Calculated properties

* Ca2BiSbO6 (R3), calculated at 600 K: DFT (r2SCAN) Λ_median of heat-carrying phonons 18 nm, thermal-conductivity-weighted median phonon group velocity 2.7 km s⁻¹, median heat-carrier lifetime 5.2 ps
* cubic Rb2TiF6 (Fm-3m), n-type conduction: HSE06 + SOC (remark: The electrons are so heavy that they may hop rather than move in bands, which the calculation assumes) thermopower S with 1e+18 carriers/cm³ at 300 K -863 uV/K, thermopower S with 1e+19 carriers/cm³ at 300 K -664 uV/K, thermopower S with 1e+20 carriers/cm³ at 300 K -466 uV/K, thermopower S with 1e+21 carriers/cm³ at 300 K -267 uV/K